First-principles data

r2SCAN run on m-hafnium oxide, pair made of a substitutional silicon impurity at the hafnium site and a native oxygen interstitial, charge -2, on the O site with 3 Hf at 2.04 to 2.14 Å (remark: such values missed their lab check, which had only other elements; the frozen core may make Hf's shifts 10 to 20% too large) finished: initial-state Hf 4f binding-energy shift from the perfect crystal (one atom 1.7 Å from the defect's centre) = -0.21 eV, initial-state Hf 4f binding-energy shift from the perfect crystal (one atom 2.4 Å from the defect's centre, the 3rd highest in value of 3 sorts there) = -0.45 eV, initial-state Hf 4f binding-energy shift from the perfect crystal (one atom 2.4 Å from the defect's centre, the 2nd highest in value of 3 sorts there) = -0.20 eV, initial-state Hf 4f binding-energy shift from the perfect crystal (one atom 2.4 Å from the defect's centre, the highest in value of 3 sorts there) = 0.26 eV, initial-state Hf 4f binding-energy shift from the perfect crystal (one atom 4.7 Å from the defect's centre) = -0.33 eV, initial-state Hf 4f binding-energy shift from the perfect crystal (one atom 4.9 Å from the defect's centre) = -0.63 eV